When CaS₂O₅ (C2/c, no. 15) is calculated with vdW-DF, the mean electron mass is 3.78 electron masses. When Ga₆InN₇ (R3m, no. 160) is calculated with PET-OMat-S (machine-learned potential), the shear modulus (Hill average) is 94.63 GPa, the Young's modulus (Hill average) is 235.9 GPa, the elastic constant C11 is 301.3 GPa, the elastic constant C12 is 87.79 GPa, the elastic constant C13 is 68.69 GPa and the elastic constant C33 is 343.8 GPa. When cubic Al₃Ti ((001) in-plane biaxial strain of +1.5%) is calculated with r2SCAN meta-GGA, the reflectance at 589 nm is 50.47 %, the refractive index at 589 nm is 3.403, the extinction coefficient at 589 nm is 2.845, the refractive index at 193 nm is 0.924 and the extinction coefficient at 193 nm is 3.256. We ran PET-OMat-S+D3(BJ) (machine-learned potential) on NiPt₂Hf₃Ge₃ (P3m1, no. 156) and found that its energy of formation is -0.87 eV per atom.